tetragonal CuZnCdScS4 (space group #82) by PBE → average electron effective mass 0.33 mₑ
monoclinic ordered ZnS0.6Te0.4 (space group #5) by PBE → average electron effective mass 0.14 mₑ
BaPbSSe (space group R3m) by PBEsol → average electron effective mass 0.25 mₑ
ScBN2 (space group Pmc21) by r2SCAN → average electron effective mass 1.02 mₑ